| formula | symmetry | case | functional | remark | result |
|---|---|---|---|---|---|
| RhBiS | P2_13 | Sb replacing Bi, substituted fraction x = 1/8 | r²SCAN | - | ΔE_sub -0.52 eV |
| ScF3 | R-3c | neutral F vacancy, 32-atom cell | PBEsol | - | cell spin magnetic moment 1 Bohr magnetons; maximum spin magnetic moment on a single atom 0.119 Bohr magnetons |
| Sr4SiGe3 | Pmm2 | Zn substituting for Ge (site 3 of 3), 1 in 12 | PBEsol | - | density of states within about 0.4 eV of the Fermi energy 0.424 states/eV per atom |
| UO2 | Fm-3m | - | HSE06 | doubtful | density of states within about 0.4 eV of the Fermi energy 0.649 states/eV per atom; spin polarisation near the Fermi level 100 % |
| Ba3W2O9 | R-3c | - | LDA | doubtful: it includes the strain energy of another functional's geometry | formation energy -3.02 eV atom⁻¹ |
| Y8Ge3SbTe4 | R-3m | neutral N interstitial, 32-atom cell, chemical potentials of the pure elements | MACE-MPA-0 (machine-learned potential) | - | ΔEf -0.24 eV |
| La2PtSe | P63/mmc | (11-20) surface, 6.2 Å film | PBEsol | - | EA 2.84 eV |
| Ba3Sc2TaO9 | P-3m1 | neutral Sc vacancy, 30-atom cell | WC | - | density of states within about 0.4 eV of the Fermi energy 0.855 states/eV per atom |
| In7HgP4As4 | P1 | distant dopant pair | GFN1-xTB (tight binding) | doubtful: the cell, or its vacuum, may be too small for this result | pair interaction energy (negative = attractive) 0.229 eV |
| Zr3TiS8 | - | neutral S vacancy (next to 3 Zr) in a sheet, 36-atom cell | r2SCAN+D3(BJ)-ATM | doubtful: the run may have ended in a false, metastable or unconverged electronic or spin state | work function φ 5.29 eV |
| LuIrAl | P-62m | (10-10) surface, 12.0 Å film | TASK | - | density of states within about 0.2 eV of the Fermi energy 0.621 states/eV per atom |
| MoPd7(100) slab | I4/mmm | 3.9 Å thick film | r2SCAN+SOC | - | work function φ 4.90 eV |